crystal & symmetry & case & theory & result \\
\hline
ScNbSe4 & P-6m2 & -2.4% biaxial strain in the (0001) plane & PBE+D3(BJ) & lattice constant a 3.373 Å; unit-cell edge length c 13.09 Å; theoretical density 5.845 g cm⁻³; mean nearest-neighbor separation 2.630 Å; distance from scandium to the closest atom in its first coordination shell 2.675 Å; longest center-to-vertex distance in the Sc coordination polyhedron 2.675 Å \\
In$_2$Sb$_2$Se$_3$Te$_3$ & Imm2 & - & r2SCAN meta-GGA & lattice constant a 4.238 Å; length of lattice vector b 5.992 Å; unit-cell edge length c 22.43 Å; theoretical density 6.371 g cm⁻³; mean nearest-neighbor separation 2.907 Å; distance from tellurium to the closest atom in its first coordination shell 2.992 Å \\